Calculated properties

Task: estimate the MACE-MPA-0 (machine-learned potential) result for NiAu4Ag (P4/mmm) (+4.5% shear strain between [100] and [001]).
Answer: strain energy 4.340 meV per atom and shear stress τ 1.842 GPa

Task: estimate the PBEsol result for SrIn₅ (P6/mmm).
Answer: lowest zone-center optical phonon frequency (negative if imaginary) 34.30 1/cm

Task: estimate the HSE06 result for InRhTe₂ (R3̄m) (remark: doubtful: it includes the strain energy of another functional's geometry).
Answer: formation enthalpy -0.34 eV atom⁻¹

Task: estimate the TM result for Sr₃VAsO₈ (R3m).
Answer: formation enthalpy -2.69 eV atom⁻¹